First-principles data

Task: estimate the r2SCAN+U result for SrNi2V2O8 [I41cd].
Answer: mass density 4.67 g/cc and formation energy ΔEcp relative to the most competing phases -8 meV/atom

Task: estimate the r2SCAN+rVV10 result for orthorhombic calcium hafnate.
Answer: mass density 7.03 g/cc, formation energy ΔEcp relative to the most competing phases -38 meV/atom and cohesive energy (E_coh) 7.20 eV/atom